cubic AgPF6 (silver hexafluorophosphate) (Fm-3m, No. 225) by r²SCAN shifted to the HSE06 gap => direct absorption onset at α = 10 μm⁻¹ 8.96 eV, α_direct at λ = 589 nm 0.00 per μm, photovoltaic efficiency limit of a 0.5 μm film from direct optical transitions 0.0 %
cubic NaSrCmWO6 (F-43m, No. 216) by r²SCAN shifted to the HSE06 gap => direct absorption onset at α = 10 μm⁻¹ 4.57 eV, α_direct at λ = 589 nm 0.00 per μm, photovoltaic efficiency limit of a 0.5 μm film from direct optical transitions 0.0 %
sillenite-type bismuth silicon oxide by r²SCAN shifted to the HSE06 gap => direct absorption onset at α = 10 μm⁻¹ 4.29 eV, α_direct at λ = 589 nm 0.00 per μm, photovoltaic efficiency limit of a 0.5 μm film from direct optical transitions 0.0 %
Cr3B7O13F (F-43c) by r²SCAN+U shifted to the HSE06 gap => direct absorption onset at α = 10 μm⁻¹ 6.31 eV, α_direct at λ = 589 nm 0.00 per μm, photovoltaic efficiency limit of a 0.5 μm film from direct optical transitions 0.0 %